Calculated properties

According to HSE06 hybrid DFT, NbAg2 (Immm) has a frequency of the lowest Γ-point optical mode (negative values denote imaginary frequencies) of 84.19 cm-1. At the r2SCAN+rVV10 level, WHf$_{2}$S$_{2}$Se$_{4}$ (P3m1) ([1$\bar{1}$00] axis strained uniaxially by -1.2%) shows a ΔE vs. the undeformed cell of 1.435 meV atom⁻¹ and a uniaxial normal stress (compression negative) of -1.597 GPa.